Task: estimate the DFT-PBE result for cubic ZnS.
Answer: lattice constant a 5.448 Å, density 4.002 g/cm³, mean distance to the nearest neighbour 2.359 Å and mean distance from S to its 4 nearest neighbours 2.359 Å
In experiments on it, a = 5.43 Å (zinc blende) and the density is 4.1 g/cm³ (sphalerite).

Task: estimate the DFT-r2SCAN result for a film with its surfaces parallel to the (11-20) planes of CsMgCl3 (thickness ≈ 7 Å, indices referred to the ordered cell, I substituted for the outermost Cl).
Answer: electron affinity 2.05 eV

Task: estimate the DFT-PBEsol result for Cs2LiGaHF5 (Cm).
Answer: bulk modulus 24 GPa

Task: estimate the DFT-PBE result for Ga_Si (next to 2 Nb, 6 Si and 4 Ta) in NbTaSi2 (Pmm2, no. 25) (doped with 25% gallium).
Answer: density of states within about 0.4 eV of the Fermi level 0.418 states/eV per atom

Task: estimate the PBE+D3(BJ) result for In2AlGaS3Se (Pm) (remark: doubtful: it includes the strain energy of another functional's geometry).
Answer: formation energy -0.66 eV per atom

Task: estimate the HSE06@PBE result for the (11-20) Zn3SSe2 surface (P3m1, no. 156) (8.0 Å thick film).
Answer: electron affinity 3.58 eV

Task: estimate the PBE+D3 result for Cd substituting for Al in AlN (F-43m) (1 in 27).
Answer: substitution energy 5.95 eV

Task: estimate the DFT-PBE result for the (010) TaWMo surface (Fmm2, no. 42) (6.9 Å thick film).
Answer: surface energy 2.90 J/m²